DFT results

1. Ti3AlB4N2 (P63/mmc): DFT-r2SCAN formation energy -1.28 eV per atom
2. orthorhombic Ti<sub>11</sub>NiO<sub>24</sub> (Immm): r2SCAN+U formation energy -3.05 eV per atom
3. RbCaReO5 (Cmcm): DFT-r2SCAN formation energy -2.33 eV per atom
4. KTaSe2 (P63/mmc): r2SCAN+rVV10 formation energy -1.10 eV per atom
5. trigonal Y<sub>3</sub>SrSi<sub>8</sub>CN<sub>13</sub> (P3): DFT-r2SCAN formation energy -1.43 eV per atom
6. rock-salt HfN (Fm-3m): DFT-r2SCAN formation energy -1.92 eV per atom [experiment: formation enthalpy -369.2 kJ/mol (298.15 K)]
7. BaTi16N20 (R-3m): DFT-r2SCAN formation energy -1.74 eV per atom
8. trigonal AlZn<sub>2</sub> (P-3m1): r2SCAN+rVV10 formation energy 0.03 eV per atom